- amorphous In-Ga-Zn oxide (In:Ga:Zn = 5:1:3), O atom (bonded to 4 In; 3.20 Å from the defect) at interstitial H (charge -1; as a hydroxyl; nearest metals In at 2.5 Å, In at 2.6 Å, In at 2.6 Å, Ga at 2.7 Å and Zn at 3.0 Å): HSE06 on r²SCAN geometries (remark: such values missed their lab check; a learned potential made the glass; it may ionize in a larger cell; metals trap two of the electrons, and in HSE06 such forms are almost never as stable as charge +1) NQCC C_Q for ¹⁷O 1.68 MHz